Calculated properties

| formula | space group | method | result |
|---|---|---|---|
| tetragonal Au$_{2}$Ag$_{2}$ZrMg$_{2}$Sc | P-4m2 | r2SCAN | optical reflectivity R at 450 nm 41 %; optical reflectivity R at 550 nm 48 %; optical reflectivity R at 633 nm 52 %; optical reflectivity R at 650 nm 52 % |
| K2Tl2CdF6 | C2/m | r2SCAN | V/N 20.3 A^3/atom |